Simulation summary

r2SCAN predicts that the (11-1) face of baddeleyite-type titania has an ionization energy of 7.4 eV. When TiO2 (anatase, I41/amd) is measured, the ionisation energy is 7.3 eV (valence band maximum relative to vacuum).
HSE06 gives SiOSe3 in P31 a calculated least direct gap of 2.88 eV.
r2SCAN predicts that Hf6Ti4Ta2Pd16C in P4/mmm (no spin) has a volume of 16 Å³/atom.
r2SCAN predicts that Rb6Ta5V5O28 in Pm has a volume of 14 Å³/atom.
PBEsol gives Al47PbSi16 in I4/mmm an energy of formation of 0.1 eV/atom.
r2SCAN predicts that Co4PdGa2Al3 in P4/mmm has a net moment of 0.0 μB/atom.
r2SCAN predicts that CuIn4Nb5O20 in P-1 (remark: the magnetic order is undecided) has a largest atomic moment of 0.05 μB and a magnetisation of 0.00 T.
HSE06 predicts that NaBaHfSbO6 in P4/nmm has a calculated least direct gap of 5.38 eV, a density of 6.94 g/cm³ and an energy above competing phases of 19 meV/atom.
r2SCAN+U predicts that Mg3RuW4O16 in P-1 has a calculated band gap of 0.5 eV.
r2SCAN predicts that Cu3VTe3Se in R3m has an energy of formation of -0.4 eV/atom.
r2SCANh gives Mg7Be8InS16 in P2 an energy of formation of -1.3 eV/atom.
HSE06+D3 gives scheelite-type NH4IO4 a calculated least direct gap of 4.73 eV, a calculated band gap with spin-orbit coupling of 4.72 eV, a density of 3.12 g/cm³ and an energy above competing phases of 346 meV/atom. Experimentally, it has a density of 3.056 g/cm³ (tetragonal, 291 K).
LDA predicts that Na2As7Te12 in C2/m (compare: mixture) has a calculated band gap in LDA of 0.00 eV.
r2SCAN gives the (112) face of ReCoB in Pnma (remark: on (112), O next to Re, H to Co and Re) a barrier to splitting gaseous H2O in r2SCAN of 0.03 eV, a barrier to splitting adsorbed H2O in r2SCAN of 0.93 eV and a transition-state energy for splitting H2O in r2SCAN of 0.03 eV.
PBEsol predicts that CsYSc4Zr2N8 in R-3m has a shear modulus of 107 GPa and a Young's modulus of 264 GPa.
r2SCAN predicts that Y2Ge2O7 in C2/m has a bulk modulus of 132 GPa.
RPBE predicts that the (010) face of Dy2Ir3Ga9 in Cmcm has a surface energy of 1.1 J/m2.
r2SCAN predicts that ditungsten nitride (W2N) in P63/mmc has an energy of formation of -0.2 eV/atom. In the lab, W2N (Fm-3m) shows a formation enthalpy of -0.246 eV/atom (298 K).
r2SCAN+rVV10 predicts that YThAsO2 in C2/m has a volume of 18 Å³/atom.
r2SCAN predicts that Co15Ni2Sn in P4/nmm has a bulk modulus of 201 GPa.
the study of a defect (r2SCAN, against HSE06's band edges) gives H at an interstitial site (H_{i}) in Sr2As7I in P213 a defect's formation energy in mid-gap, under the growth that favours it of 1.57 eV and a formation energy of interstitial H⁺ at the valence-band top of 0.48 eV.
r2SCAN+rVV10 gives Cs2TlAlF6 in Fm-3m an energy of formation of -3.3 eV/atom.
an independent-particle absorption spectrum (r2SCAN, shifted to HSE06's gap) gives Bi12RuO20 in R3 (gap: HSE06, wavelength: 589, thickness: 500) a calculated height of the onset of absorption above the band gap of 0.01 eV, a refractive index at 589 nm of 2.52 and a birefringence at 589 nm of 0.073.
r2SCAN gives the (010) face of FeAlB in Cmcm a work function of 4.0 eV.